First-principles data

We ran RPBE on r2SCAN geometries on one impact of a neutral 50 eV Ar atom on bare Ge(100), with buckled dimers (p(2×2)) (incident along the normal, aimed at a point 0.1 Å from the middle of the widest gap between the top atoms, on a line that passes 1.88 Å from Ge 1.6 Å below the top and 0.26 Å from Ge 3.0 Å below the top, slab at 0 K) (remark: not checked against measurements; not converged with the k-mesh; one trajectory, not a mean; too near zero to tell its sign) and found that its total-energy difference, final state (relaxed slab, departed species at rest) minus initial state (undisturbed slab, free projectile) is 0.43 eV.
When the band of the antisymmetric deformation of CH3 bonded to N (mixed with the umbrella of CH3 bonded to N; 17 modes per cell) at the reacting site after the step Hf(NMe2)4 → Hf(NMe2)3* + NMe2* on bare GaN(10-10) (1.0 nm² cell) is calculated with r2SCAN+rVV10 (remark: not checked against measurements; the product may have lower forms), the IR intensity per cell from the dynamic dipole normal to the surface is 20 km/mol.
We ran LAK on r2SCAN geometries on an O atom (bonded to 1 Ga and 2 Zn at 1.81 to 1.96 Å) in amorphous oxide of Ga and Zn in the atomic ratio 1:2 (quenched, defect-free, sample ID 6) (remark: such values missed their lab check; a learned potential made the glass) and found that its ¹⁷O quadrupolar coupling constant C_Q is 3.42 MHz.
We ran RPBE//rev-vdW-DF2 on the reaction Al(EtCp)(CH3)2* → Al(EtCp)(CH3)* + CH3* on Al-terminated NiAl(100) (remark: this method puts whole depositions too far uphill; an adsorbate's ring lies on the surface, and has nearly left its metal) and found that its surface reaction energy ΔE, each adsorbate in its own cell is -0.38 eV.
We ran HSE06 on the Ca_Hf–Nb_Hf center in monoclinic HfO2 in P2_1/c (charge 0, spin 1/2, about C1 symmetry, nucleus: Ca with 7 O at 2.21 to 2.40 Å, part of the defect, 2.27 Å from the atom with the most spin) (remark: this charge is never the stable one) and found that its quadrupole coupling constant e²qQ/h of ⁴³Ca is -1.75 MHz, its η_Q is 0.28, its Voronoi atomic spin population ρ is -0.001 electrons and its atomic d spin population ρ_d (PAW sphere) is -0.001 electrons.
We ran LAK with a full core hole on r2SCAN geometries on an O atom (neighbours Ga at 1.90 Å (which has 4 O), Ga at 1.98 Å (4 O), Ga at 2.01 Å (4 O); 1.87 Å from the defect) at an O vacancy (charge +2; the missing O was bonded to 3 Ga; nearest metals Ga at 1.8 Å, Ga at 1.9 Å, Ga at 3.3 Å, Ga at 3.5 Å and Ga at 3.6 Å) in amorphous In-Ga oxide (In:Ga = 1:5) (1 eV broadening, energy scale calibrated to ZnO's measured peak) (remark: not checked against measurements; a learned potential made the glass; includes a lasting rearrangement of the glass) and found that its peak absorption cross section at the oxygen K edge (1st peak out of 5) is 2.10 Mb, its O K-edge absorption cross section at the 2nd of 5 peaks is 0.57 Mb, its oxygen K-edge X-ray absorption cross section at peak 3 of 5 is 0.55 Mb, its photoabsorption cross-section σ at O K-edge peak 4 of 5 is 0.50 Mb and its photoabsorption cross-section σ at O K-edge peak 5 of 5 is 0.48 Mb.
We ran LAK on r2SCAN geometries on an O atom (neighbours In at 2.07 Å (which has 5 O), In at 2.19 Å (5 O), In at 2.29 Å (5 O), In at 2.43 Å (6 O); 3.05 Å from the defect) at an O vacancy with one H 3.1 Å away (charge -1; as H on metal; the missing O was bonded to 4 In; the metals nearest to the vacant site are In at 1.7 Å, In at 1.9 Å, In at 2.2 Å, In at 3.1 Å and In at 3.7 Å) in amorphous indium gallium zinc oxide with an atomic ratio of In:Ga:Zn = 10:1:1 (remark: such values missed their lab check; a learned potential made the glass; it may ionize in a larger cell; metals trap two of the electrons, and in HSE06 such forms are almost never as stable as charge +1) and found that its ¹⁷O quadrupolar coupling constant C_Q is 2.62 MHz and its asymmetry parameter η of the electric field gradient tensor is 0.66.
We ran rev-vdW-DF2 on r2SCAN+rVV10 geometries on one Kr atom in a-ZrSiO4 (remark: not checked against measurements; a learned potential made the glass; in some cells what the saddle joins is unconfirmed) and found that its median percolation barrier for permeation through 5 glass cells, each measured from the free gas is 3.26 eV and its energy barrier for diffusion along the easiest path through the glass (highest point minus lowest-energy site, median of 5 supercells) is 2.98 eV.
We ran r2SCAN on platinum interstitial in amorphous Ir45Ta55 (initial guess: largest voids, structure relaxed, mean across sites) (remark: not checked against measurements; a learned potential made the glass) and found that its solution energy referenced to bulk Pt is -0.74 eV and its E_sol at the TS of the minimum-barrier hop (vs. bulk Pt) is 0.66 eV.
When diffusion of fluorine along the Σ3 (111)[1-10] symmetrical tilt grain boundary in face-centered cubic aluminum is calculated with r2SCAN (remark: this method missed its lab check), the total activation energy for diffusion along [1-10] is 0.84 eV, the total activation energy for diffusion along [11-2] is 0.84 eV, the activation energy in the easiest direction minus the bulk value is -0.02 eV and the difference between grain-boundary and bulk activation energies plus segregation energy (lowest-barrier direction) is -0.08 eV.
When a neutral Sb atom on N's site in bare InN(10-10) (1.61 nm² supercell) is calculated with HSE06-D3(BJ)//r2SCAN+rVV10 (remark: r2SCAN+rVV10 missed its lab check), the energy change on moving the atom from the sixth layer to the top layer is -3.41 eV, the total-energy difference E_2nd layer − E_6th layer is -1.07 eV and the E(layer 4) − E(layer 6) is -0.10 eV.
We ran spin-polarized r2SCAN+rVV10 on geometries relaxed without spin on the TiN/o-Hf0.5Zr0.5O2/TiN stack in short circuit ((001)-oriented Pca2_1 film, Ti-terminated (111) electrodes) (8 cation planes thick, ordered alloy, rock-salt TiN strained to fit the film, abrupt single-domain model, polarization counted from cubic fluorite, with Nb in place of the metal of the electrode's first plane at its top interface, at the bottom electrode) (remark: the same calculation in r2SCAN+rVV10 missed its lab check; includes any change in the interface's bonding) and found that its switching-induced shift of the electron injection barrier (P away from minus toward the electrode) is 0.61 eV.